{"compound": "reaction Ir(EtCp)(cod)* → Ir(cyclo[C(CHCH3)CHCHCHCH])(cod)* + H* on Ir(111) precovered with 7.4 O per nm²", "system": "1.61 nm² cell, cod: 1,5-cyclooctadiene", "method": "rev-vdW-DF2", "C-H bond length in the transition state (breaking bond) [Å]": 1.74, "imaginary frequency of the transition state (magnitude, rigid slab) [cm^-1]": 612, "q_Bader(ads) at the TS [e]": 0.64, "ΔZPE‡ (forward) [eV]": -0.16}
{"compound": "gaseous HfCp(OH)2⁻", "system": "anion of: (cyclopentadienyl)dihydroxohafnium", "method": "ωB97M-V//ωB97X-D3(BJ)", "ground state multiplicity M": 1}
{"compound": "reaction Al(CH3CH(CH2)CH3)I* → AlI* + CH3CH(CH2)CH3* on Al-terminated θ-CuAl2(001)", "method": "harmonic transition-state theory on optB88-vdW//rev-vdW-DF2", "remark": "the same calculation in rev-vdW-DF2 missed its lab check on barriers", "log10 of the forward rate coefficient in s⁻¹ at 200 °C": 6.3, "log10 of the forward rate coefficient in s⁻¹ at 300 °C": 7.4, "log10 of the forward rate coefficient in s⁻¹ at 400 °C": 8.1, "log10(k_rev/s⁻¹) at 300 °C, per site at unit coverages": 9.7}
{"compound": "decomposition of adsorbed AlH(N(CH₃)₂) to adsorbed Al(N(CH₃)₂) and an adsorbed hydrogen atom on the Al/Sc-terminated (111) surface of Al₃Sc", "method": "rev-vdW-DF2", "Al-H bond length in the transition state (breaking bond) [Å]": 2.43, "imaginary frequency of the transition state (magnitude, rigid slab) [cm^-1]": 323, "q_Bader(ads) at the TS [e]": -0.84, "ΔZPE‡ (forward) [eV]": -0.05}
{"compound": "clean Cu(111)", "system": "ordered monolayer of the phosphonic acid C12H27O3P (R-PO(OH)2 → RPO3H* + ½ H2, R = dodecyl), 4.55 molecules/nm², 1 per cell", "method": "optB88-vdW on rev-vdW-DF2 geometries", "remark": "not checked against measurements", "average reaction energy per adsorbate (uncoated surface and gas as reference, negative = favourable) [eV]": -2.80}
{"compound": "complex of one oxygen vacancy and 2 additional hydrogen atoms near the boundary between an amorphous Al₂O₃ film and bixbyite-phase In₂O₃(001)", "system": "z = 5.2 Å into amorphous Al₂O₃, with z = 0 at interface 1", "method": "hybrid DFT (HSE06)", "remark": "one site in one model; the defect moves or rebonds away from this site; not checked against measurements", "binding energy (positive if bound) relative to 2 separate atoms of interstitial H 4.9 Å into the amorphous Al2O3 (Fermi level at the CBM of bixbyite In2O3) [eV]": 0.93}
{"compound": "ScCd7", "space_group": "Cmcm", "system": "r2SCAN structure, axes a < c < b", "method": "r2SCAN with spin–orbit coupling", "a-axis ρ₀λ figure of merit in the constant-mean-free-path approximation [×10⁻¹⁶ Ω m²]": 18.4, "(ρ₀λ)_b, constant mean free path [×10⁻¹⁶ Ω m²]": 16.9, "ρλ along the c axis at constant λ [×10⁻¹⁶ Ω m²]": 17.5, "resistivity × mean free path (constant MFP, based on direction-averaged conductivity) [×10⁻¹⁶ Ω m²]": 17.6}
{"compound": "clean Rh(111)", "system": "N atom (bonded to N, and to Rh of the surface) of intact adsorbed N2, adsorbed at a surface density of 1.01 × 10¹⁴ per cm²", "method": "r2SCAN ΔSCF on r2SCAN+rVV10 geometries", "remark": "not checked against measurements", "N 1s BE shift vs. N bound to N in N₂(g), with the adsorbate-free surface's work function added [eV]": -4.20, "initial-state contribution to the N 1s core-level shift relative to N bonded to N in gas-phase N₂ (work function of the adsorbate-free surface added) [eV]": 1.15, "screening contribution to the N 1s binding energy shift vs. N bonded to N in gaseous N₂ (adsorbate-free surface work function added) [eV]": -5.35}
{"compound": "gaseous [Mo(OH)5]2", "method": "PBE0-D3(BJ)", "remark": "a ground state's spin is unsure", "total dipole moment [D]": 0.14, "highest occupied molecular orbital (HOMO) energy [eV]": -6.73, "computed HOMO–LUMO gap [eV]": 4.04, "zero point energy [kJ mol⁻¹]": 374.3, "S°_298 [J/(mol K)]": 566, "strongest IR band position (harmonic) [cm^-1]": 659}
{"compound": "Si(GeH₃)F₂-GeH₃ in an aqueous medium", "system": "starting species, no attack yet on the dash-marked bond", "method": "ωB97M-V/SMD//B3LYP-D4", "Wiberg bond index of the Si–Ge bond to the leaving group": 0.94, "net atomic charge of the silicon centre from intrinsic atomic orbitals [e]": 1.23, "IAO atomic charge on the departing Ge atom [e]": 0.19, "HOMO level [eV]": -9.366, "LUMO eigenvalue (state may have diffuse character) [eV]": 1.004}
{"compound": "an isolated pair of neutral K and Mn atoms", "system": "lowest electronic state found, relative to the separate atoms", "method": "scalar-relativistic MP2", "remark": "not checked against measurements", "potential energy of interaction with the atoms 0.5 Å apart [eV]": 927.8, "potential energy of interaction with the atoms 0.6 Å apart [eV]": 532.0, "potential energy of interaction with the atoms 0.7 Å apart [eV]": 293.4, "potential energy of interaction with the atoms 0.8 Å apart [eV]": 169.5, "potential energy of interaction with the atoms 0.9 Å apart [eV]": 106.6, "potential energy of interaction with the atoms 1 Å apart [eV]": 70.76}
{"compound": "Co at the (112̄3)[11̄00] symmetric tilt grain boundary of hcp Ru", "system": "substitutional at a Ru site 1.2 Å from the GB plane, one solute per 0.83 nm²", "method": "DFT (r2SCAN)", "remark": "this method missed its lab check", "dopant or impurity segregation energy, bulk Ru substitutional site as zero (negative if trapped) [eV]": -0.38}
{"compound": "OH-terminated amorphous HfO₂ (6.7 OH nm⁻²)", "system": "reaction O-[C4H12NSi]* + HfCp(NMe2)3 → O-Hf(C5H5)(NMe2)2* + [C4H12NSi]NMe2 (HfCp(NMe2)3 = (cyclopentadienyl)tris(dimethylamido)hafnium) at a full inhibitor layer of bis(dimethylamino)dimethylsilane (bound by SiMe2(NMe2)2 + H* → SiC4H12N* + C2H7N; 1.7 per nm²), less one molecule per cell,, in-plane cell area 1.19 nm²", "method": "ωB97M-V//r2SCAN+rVV10", "remark": "not checked against measurements; from a constrained structure, not a true saddle; one patch of a glass that a learned potential made", "transition-state energy relative to the separated reactants [eV]": 0.42, "barrier height measured from the adsorbed state [eV]": 2.01}
{"compound": "diffusion of the Ge interstitial or interstitialcy along the Σ19 (331)[1-10] symmetric tilt grain boundary in diamond-cubic Si", "system": "charge state 0", "method": "hybrid DFT (HSE06)", "remark": "not checked against measurements", "segregation energy relative to the same defect in bulk Si (negative = favorable) [eV]": -1.57}
{"compound": "alpha-Al2O3", "space_group": "R-3c", "system": "Se on O's site, charge 0, atom: O with 4 Al at 1.82 to 2.13 Å, 2.7 Å from the defect", "method": "r2SCAN ΔSCF", "remark": "such values missed their lab check", "O 1s core-level binding energy shift from the defect-free crystal [eV]": -0.46, "O 1s BE shift due to initial-state effects, relative to the perfect lattice [eV]": -0.27, "final-state contribution to the O 1s core-level shift relative to the perfect crystal [eV]": -0.19}
{"compound": "Al-site B paired with Al-site Sc at the (112̄0) 180° domain boundary in AlN (wurtzite)", "system": "armchair IDB, q = 0, defect sites (0.333, 0.667, 0) and (-0.333, 0.333, -0.5) in the nonpolar reference cell, 1 complex per 107 Å² of boundary, IDB constrained to migrate as a flat plane", "method": "HSE06 on r2SCAN+rVV10 geometries", "remark": "not checked against measurements", "highest overall energy barrier for domain-wall motion past the defect in the easier direction [eV]": 2.123, "ΔE_barrier for the DW to pass the defect, overall, harder direction [eV]": 2.219, "ΔE‡ for motion of the undefected domain wall, same area of wall [eV]": 2.017}
{"compound": "zinc-blende GaP", "space_group": "F-43m", "system": "vacancy of Ga next to a vacancy of P, charge -1, spin 1/2, about Cs symmetry, nucleus: P with 4 Ga at 2.33 to 2.38 Å, 2.33 Å from the atom with the most spin, mean of 2 alike", "method": "PBEsol on HSE06 geometries", "remark": "this charge is never the stable one", "net spin within the atom's Voronoi cell [electrons]": 0.031}
{"compound": "p-OSG (SiCOH) with 2 CH3 per 3 Si (cell composition Si₂₇C₁₈O₄₅H₅₄)", "system": "one H2 molecule, transition state with a closest contact of 2.83 Å between two H atoms, at the bottleneck of one cell, centered 2.78 Å from the nearest atom of the glass before insertion", "method": "r2SCAN+rVV10", "remark": "the glass is a bond-switching model; a lower path may be missing", "net charge of the molecule from Bader analysis [e]": 0.00, "molecular bond length d [Å]": 0.744, "max. atomic displ. (host atoms) [Å]": 0.10, "host strain energy [eV]": 0.00}
{"compound": "LiPt", "space_group": "P-6m2", "system": "r2SCAN structure", "method": "HSE06 + Boltzmann transport with a constant relaxation time", "remark": "the same calculation in r2SCAN missed its lab check on Hall coefficients for a constant mean free path; the mean Hall coefficient's sign depends on the scattering that is assumed; so anisotropic that a polycrystal's value can lie far from the mean", "ordinary RH at 295 K (H ∥ a, low-field limit, negative if electron-like) [×10⁻¹⁰ m³/C]": -0.719, "RH (ordinary, B → 0, B ∥ c, T = 295 K, negative if electron-like) [×10⁻¹⁰ m³/C]": 1.92, "orientationally averaged weak-field ordinary Hall coefficient at 295 K [×10⁻¹⁰ m³/C]": 0.161}
{"compound": "gaseous RuO3", "system": "name: ruthenium trioxide", "method": "ωB97X-D3(BJ)", "zero-point vibrational energy (ZPVE) [eV]": 0.242}
{"compound": "pristine NiSi(010) in the Pnma setting with b as the smallest lattice parameter", "system": "O atom (bonded to C; O-C 1.14 Å; one of 2 alike) of intact adsorbed Co(CO)3(NO), adsorbed at a surface density of 0.89 × 10¹⁴ per cm²", "method": "PBEsol ΔSCF on r2SCAN+rVV10 geometries", "remark": "not checked against measurements; the thin slab distorts; the surface is metastable, as it has a lower form; partly dissociated, with a bond stretched by over 18%; a bond of the surface opens", "O 1s binding energy shift relative to O bonded to C in gas-phase Co(CO)₃(NO) (work function of the adsorbate-free surface added) [eV]": -2.61}
{"compound": "TiN", "space_group": "Fm-3m", "system": "in tension along [221], other stresses relaxed", "method": "DFT (r2SCAN)", "remark": "past the first instability in r2SCAN", "lowest vibrational frequency of a small supercell strained 15% in tension (rigid translations removed, imaginary shown as negative) [THz]": -2.08, "lowest vibrational frequency of a small supercell strained 22.5% in tension (rigid translations removed, imaginary shown as negative) [THz]": -3.36}
{"compound": "O-vacancy defect near the interface of an amorphous SiO₂ film on amorphous InGaZnO₄", "system": "5.9 Å into the amorphous SiO2 from interface 2, total charge +1, reaction: Si-H-Si → Si-Si + H on a nearby anion", "method": "DFT (r2SCAN)", "remark": "one path at one site in one model; only H's modes are counted; not checked against measurements", "forward-barrier shift from zero-point motion with hydrogen [eV]": -0.099, "ZPE correction to the forward barrier (D) [eV]": -0.070, "ΔZPE‡_rev (H) [eV]": -0.159, "zero-point vibrational energy correction to the reverse activation barrier, deuterium isotope [eV]": -0.113, "zero-point energy contribution to ΔE of reaction, with hydrogen [eV]": 0.060, "ZPE correction to the reaction energy (D) [eV]": 0.042}
{"compound": "non-crystalline Ga₂O₃", "system": "Ga atom (bonded to 4 O; 3.39 Å from the defect) at interstitial H (charge +1; as a hydroxyl; nearest metals Ga at 2.4 Å, Ga at 2.5 Å, Ga at 3.0 Å, Ga at 3.3 Å and Ga at 3.4 Å)", "method": "HSE06 on r2SCAN geometries", "remark": "such values missed their lab check; a learned potential made the glass", "⁷¹Ga QCC (C_Q) [MHz]": 21.9}
{"compound": "isolated slab with 6 metal-atom layers built from bulk antipolar Pbca Hf₀.₅Zr₀.₅O₂ in the (001) orientation", "system": "indexed using lattice parameters 10.0, 5.2 and 5.1 Å, alternating planes of hafnium and zirconium, uptake of 2 H₂O per 53 Å² cell on each face", "method": "r2SCAN+rVV10", "remark": "not checked against measurements", "effective coordination number (ECN) in cation layer 1 from the surface, top and bottom averaged": 5.6, "effective coordination number (ECN) in cation layer 2 from the surface, top and bottom averaged": 6.8, "effective coordination number (ECN) in cation layer 3 from the surface, top and bottom averaged": 6.8}
{"compound": "CH₃CH₂CH₂* → CH₃CHCH₂* + H* on the Si-terminated C54-TiSi₂(111) surface", "method": "RPBE//rev-vdW-DF2", "activation energy from the adsorbed reactant [eV]": 1.35}
{"compound": "gas-phase atomization of TiCl to Ti + Cl", "method": "CCSD(T)//ωB97X-D3(BJ)", "remark": "not checked against measurements; a ground state's spin is unsure", "bond strength (BDE, 0 K) [eV]": 4.23}
{"compound": "cubic aluminium antimonide", "system": "interstitial oxygen, charge state -2, free-carrier scattering neglected, defect concentration 1 × 10²⁰ cm⁻³", "method": "HSE06 (partly with r2SCAN force constants) + T-matrix and Boltzmann transport", "remark": "the same calculation in r2SCAN missed its lab check on dopants that give free carriers; the defect's scattering is probably a little low", "mode-averaged phonon-defect scattering rate at ν = 0.5 THz [ns⁻¹]": 0.18, "mode-averaged phonon-defect scattering rate at ν = 1 THz [ns⁻¹]": 3.3, "mode-averaged phonon-defect scattering rate at ν = 1.5 THz [ns⁻¹]": 31, "mode-averaged phonon-defect scattering rate at ν = 2 THz [ns⁻¹]": 94, "mode-averaged phonon-defect scattering rate at ν = 3 THz [ns⁻¹]": 120}
{"compound": "free-standing monolayer 2H-MoS₂ with Cl replacing S next to a vacancy of S in the opposite S plane", "method": "hybrid DFT (HSE06)", "remark": "such sites, shapes and spins missed their lab check", "μ_spin, net, at charge +1 [Bohr magnetons]": 0.0, "d_min(Cl–Mo) in charge state +1 [Å]": 2.41, "QB(Cl) at q = +1 [e]": -0.51, "μ_spin, net, at charge 0 [Bohr magnetons]": 1, "d_min(Cl–Mo) in charge state 0 [Å]": 2.41, "QB(Cl) at q = 0 [e]": -0.54}
{"compound": "Cl⁻ formation from gas-phase MoCl₂(CO)₂⁻ by neutral loss of MoCl(CO)₂", "method": "ωB97M-V//ωB97X-D3(BJ)", "remark": "not checked against measurements; a ground state's spin is unsure", "energy change on dissociation at 0 K [eV]": 3.14}
{"compound": "interstitial H near the Si₄O₅N₂/Si(001) interface", "system": "amorphous Si₄O₅N₂ layer, 0.5 Å away from interface 1, bonded to 1 silicon atom(s) when the charge is +1 and 1 when it is -1", "method": "hybrid DFT (HSE06)", "remark": "one site in one model", "net spin polarization N↑ − N↓ in charge state -1 [Bohr magnetons]": 0.00, "shortest bond distance from the H atom, to a neighbouring Si, charge state -1 [Å]": 1.471, "IAO charge of the H atom, charge state -1 [e]": -0.10}
{"compound": "ordered Ge₀.₂₅Si₀.₇₅", "space_group": "#115", "system": "interstitial carbon, ordered alloy", "method": "DD-RSH-CAM", "remark": "a lower state may be missing; a charge may not be stable; this method missed its lab check", "lowest stable defect charge state [e]": -1}